First-principles data

compound & symmetry & system & functional & remark & result \\
\hline
ZrHfO₄ & Pc & Hᵢ-Ti_Hf associate, polar orthorhombic phase, Hf and Zr in alternate (001) planes, charge -3, spin 1, about C1 symmetry, nucleus: Hf with 7 O at 2.06 to 2.23 Å, 3.47 Å from the atom with the most spin & PBEsol on HSE06 geometries & - & N↑ − N↓ in the atom's Voronoi cell 0.013 electrons \\
bilayer of GaSe-type Ga2SSe (S-Ga-Ga-Se from the bottom) on SnS2 in AbC BaaB stacking & - & sites labeled bottom to top, uppercase for anions and lowercase for cations, strained to the same lattice parameter & rev-vdW-DF2 & not checked against measurements & electrostatic potential difference (vacuum above minus vacuum below) 278.4 mV; frequency of the shearing vibration between rigid layers 16.8 cm⁻¹; rigid-layer LBM frequency 29.1 cm⁻¹ \\
RuO₂ & P4₂/mnm & rutile-type lattice, shear plane (110), shear direction [001], with relaxation of all other stresses & r2SCAN & run without spin, though a magnetic state lies lower at the highest stress & length of the most stretched Ru–O bond at 17.5% shear strain 1.987 Å; length of the most stretched Ru–O bond at 21% shear strain 2.013 Å; length of the most stretched Ru–O bond at 24.5% shear strain 2.047 Å \\
gas-phase ligand exchange via proton transfer PtF₆ + (CH₃)₂NNH₂ → Pt(CH₃N(CH₃)NH)F₅ + HF & - & - & transition-state theory with Eckart tunneling on ωB97M-V//ωB97X-D3(BJ) & this method missed its lab check on rates; in ωB97M-V at 300 °C it's limited by collisions, so only an upper bound; one step's saddle wasn't found in DFT; needs a change of spin, so may be far slower; overstated, as the saddle lies below the reactants; a path in another spin may be far faster; strong spin-orbit coupling is left out & decadic logarithm of the fraction of reactive collisions for the singlet pathway in the infinite-pressure limit at 100 °C 0.0; decadic logarithm of the fraction of reactive collisions for the singlet pathway in the infinite-pressure limit at 200 °C 0.0; decadic logarithm of the fraction of reactive collisions for the singlet pathway in the infinite-pressure limit at 300 °C 0.0; decadic logarithm of the fraction of reactive collisions for the singlet pathway in the infinite-pressure limit at 400 °C 0.0 \\
wurtzite ZnO & P63mc & Ag on Zn's site next to Si on Zn's site, charge +2, C1 symmetry, local vibrational mode: the 2nd highest of 4 & RPBE at r2SCAN's lattice & its lab check passed, but had no case like this & ν_harm 816 cm⁻¹ \\
monoclinic ZrO₂ & P2₁/c & Pd_Zr, total magnetic moment 2 μB for q = +2 and 1 μB for q = +1, metastable configuration at q = +1 & HISS & the same atoms are lower as another defect; such values missed their lab check & full width at half maximum of the emission band at 0 K for electron capture at charge +2 0.49 eV \\
low-cristobalite SiO₂(101) (single-silanol coverage: 4.9 nm⁻²) & - & band of the bend of OH bonded to Hf and Sn (mixed with the Sn-O stretch of OH bonded to Hf and Sn; the lower in wavenumber of 2 such; one mode per cell) at the reacting site after the step Sn-O-H* + HfCl4 → Sn-O-HfCl3* + HCl (earlier: SnCl4 binds at O-H and loses Cl as HCl, then H2O replaces the grafted group's Cl with OH, releasing HCl (three times)), in-plane cell area of 1.6 nm² & r2SCAN+rVV10 & such values missed their lab check in r2SCAN+rVV10; the product may have lower forms; less sure, as it couples to atoms that were held & ν̃_harm 445 cm⁻¹ \\
grain-boundary diffusion of Ag along the (101̄1)[12̄10] symmetric tilt boundary of hcp Ru & - & - & RPBE & the same calculation in r2SCAN missed its lab check & E_seg relative to the most stable bulk Ru site (negative = bound) -0.31 eV \\
C_O-H complex near the amorphous Al₂O₃/bixbyite In₂O₃(001) interface & - & 2.5 Å from interface 1, on the bixbyite In₂O₃ side & HSE06 & one site in one model; the defect moves or rebonds away from this site; an unsure charge correction; the passivant doesn't stay bonded at the defect; includes a wider rearrangement of the stack; its depth differs with its charge; not checked against measurements & defect passivation energy for atom exchange with H₂ molecules at a mid-gap Fermi level in bixbyite-type In₂O₃ (negative when exothermic) -2.47 eV \\
4H-SiC & P63mc & W on C's site, 4H polytype, hexagonal (h) C site, charge +3, 1 unpaired electron, W relaxed off the site, like an interstitial beside a vacancy & r2SCAN & - & W–C distance for the 2 nearest C atoms among the neighbors of W and of its initial site 2.17 Å; spring constant for stretching between tungsten and each of the 2 closest carbon atoms adjacent to it or to its initial position 11.2 eV/Å²; shortest W–Si distance among the neighbors of W and of its initial site 2.24 Å; W–Si bond-stretching force constant (closest Si atom among the neighbours of W and of its original site) 20.0 eV/Å²; W–Si distance for the 2nd to 3rd nearest Si atoms among the neighbors of W and of its initial site 2.36 Å; W–Si bond-stretching force constant k (2nd–3rd closest Si among the neighbours of W and of its original site) 12.7 eV/Å² \\
V_O–2H complex near the interface of a-La₂O₃ on a-HfO₂ & - & within non-crystalline HfO₂, 0.5 Å from interface no. 1 & r2SCAN & one site in one model; not checked against measurements & total binding energy with respect to 2 isolated H atoms (positive = stable), with the charge state held at 0 6.79 eV; total binding energy with respect to 2 isolated H atoms (positive = stable), with the charge state held at -1 6.63 eV; total binding energy with respect to 2 isolated H atoms (positive = stable), with the charge state held at -2 6.86 eV; E_bind(2 H) referenced to free atoms, positive for binding, at E_F = E_C of a-La₂O₃ 6.85 eV \\
interstitial C near the interface of amorphous Al2O3 on amorphous InGaZn4O7 & - & 1.3 Å into the amorphous Al2O3 from interface 2, bonded to 2 O + 1 Zn at charge +2, bonded to 1 Al + 1 In + 2 O at charge 0 & TASK & one site in one model; shallow levels aren't counted; includes a wider rearrangement of the stack; its depth differs with its charge & energetically favored charge state with the Fermi level at the top of the valence band of amorphous InGaZn₄O₇ 2 e; q at E_F = E_CBM of amorphous InGaZn₄O₇ 0.00 e \\
F-terminated bixbyite In₂O₃(111) (3.4 F nm⁻²) & - & ligand transfer F* + HCl → Cl* + HF, which hands Cl to a top In atom (originally bonded to 3 O and 3 F), surface area of 1.78 nm² per cell & RPBE//r2SCAN+rVV10 & not checked against measurements; the reagent may bind far more strongly at the surface's O & energy of adsorption before the reaction step (negative if bound) 0.10 eV \\
SiH₂Cl₂* ⟶ SiH₂Cl* + Cl* on a 15.8 nm⁻² Si-precovered, Si-terminated PtSi(011) surface (b < a < c) & - & in-plane cell area 1.58 nm² & harmonic transition-state theory on RPBE//rev-vdW-DF2 & the search may have missed a lower arrangement of the layer & log10 of the reactive sticking coefficient at 300 °C -12.2 \\
clean β-Si₃N₄(0001) surface & - & intact adsorbed HCOOH, adsorbed at a surface density of 0.67 × 10¹⁴ per cm² & r2SCAN on r2SCAN+rVV10 geometries & the surface is metastable, as it has a lower form; at best metastable, as a reacted form is lower & adsorption-induced vacuum level shift ΔE_vac (relative to the surface without adsorbate) 0.04 eV \\
anatase TiO₂ & I4₁/amd & Cu_Ti, μ_tot(q = -1) = 2 μB, μ_tot(q = -2) = 1 μB & r2SCAN & the host also self-traps holes; such energies were too low in their lab check & vertical emission energy for radiative hole capture at charge state -2 0.48 eV; vertical photoionisation energy for hole release from charge state -1 2.20 eV \\